{"formula": "(110)-oriented tetragonal Au8Ir surface", "sg": "I4/mmm, no. 139", "case": "slab thickness = 6.1 Å", "xc": "LDA", "density of states N(E) averaged over approximately EF ± 0.2 eV [states/eV per atom]": 0.666}
{"formula": "Au2In", "sg": "Cmc21", "xc": "r2SCAN", "density of states N(E) averaged over approximately EF ± 0.2 eV [states/eV per atom]": 0.280}
{"formula": "monoclinic VWS4", "sg": "Cm, no. 8", "case": "freestanding sheet, thickness of 2 layers", "xc": "r2SCAN+D3(BJ)", "density of states N(E) averaged over approximately EF ± 0.2 eV [states/eV per atom]": 0.440}
{"formula": "NiYb2BaO5", "case": "(100) surface slab, ~7 Å thick, outermost Ni replaced by Pt", "xc": "PBEsol", "remark": "doubtful", "density of states N(E) averaged over approximately EF ± 0.2 eV [states/eV per atom]": 2.006, "degree of spin polarisation around EF [%]": -91.99}
{"formula": "CrMoW", "case": "(100) surface slab, around 9 Å in thickness, indices relative to the ordered structure's axes, outermost Cr exchanged for Fe", "xc": "PBEsol", "density of states N(E) averaged over approximately EF ± 0.2 eV [states/eV per atom]": 0.833, "degree of spin polarisation around EF [%]": -7.67, "highest spin moment of any atom [Bohr magnetons]": 1.290}
{"formula": "ScAuSi", "sg": "P-6m2", "case": "(11-20) surface, 4.2 Å film", "xc": "LDA", "density of states N(E) averaged over approximately EF ± 0.2 eV [states/eV per atom]": 0.858}
{"formula": "(11-20)-oriented trigonal Al4Cu2Ni3Pt surface", "sg": "P3m1, no. 156", "case": "slab thickness = 6.0 Å", "xc": "HSE06", "density of states N(E) averaged over approximately EF ± 0.2 eV [states/eV per atom]": 0.372}
{"formula": "(101)-oriented tetragonal AlIn2Te4 surface", "sg": "I-42m, no. 121", "case": "slab thickness = 5.7 Å", "xc": "TM", "density of states N(E) averaged over approximately EF ± 0.2 eV [states/eV per atom]": 0.613}
{"formula": "SrPdSb", "case": "(11-20) film, about 9 Å thick (on the ordered crystal's own axes), with As for the outermost Sb", "xc": "r2SCAN", "density of states N(E) averaged over approximately EF ± 0.2 eV [states/eV per atom]": 0.759}
{"formula": "1T-CrTe2", "sg": "P-3m1, no. 164", "case": "freestanding sheet, thickness of 2 layers", "xc": "r2SCAN+rVV10", "density of states N(E) averaged over approximately EF ± 0.2 eV [states/eV per atom]": 0.456, "degree of spin polarisation around EF [%]": 35.47, "highest spin moment of any atom [Bohr magnetons]": 3.066}
{"formula": "Fe3Si", "sg": "P63/mmc", "case": "(0001) surface, 6.1 Å film", "xc": "r2SCAN+SOC", "density of states N(E) averaged over approximately EF ± 0.2 eV [states/eV per atom]": 0.649, "highest spin moment of any atom [Bohr magnetons]": 2.518, "max. abs. orbital moment on a single atom [Bohr magnetons]": 0.049}
{"formula": "tetragonal GaTi3N", "sg": "P4/mbm, no. 127", "xc": "r2SCAN+SOC", "density of states N(E) averaged over approximately EF ± 0.2 eV [states/eV per atom]": 0.701}
{"formula": "LaRhGa3", "sg": "I4mm", "case": "(100) surface, 8.6 Å film", "xc": "PBEsol", "density of states N(E) averaged over approximately EF ± 0.2 eV [states/eV per atom]": 0.601}
{"formula": "Ta5Sn", "sg": "Cmmm", "xc": "HSE06", "density of states N(E) averaged over approximately EF ± 0.2 eV [states/eV per atom]": 0.445}
{"formula": "Ti4GaC2Se", "sg": "P-6m2", "xc": "rMS-RPBEl", "density of states N(E) averaged over approximately EF ± 0.2 eV [states/eV per atom]": 0.257}
{"formula": "MoPt2", "sg": "Immm", "xc": "r2SCAN+SOC", "density of states N(E) averaged over approximately EF ± 0.2 eV [states/eV per atom]": 0.607, "average band velocity magnitude at EF [10⁵ m/s]": 5.072}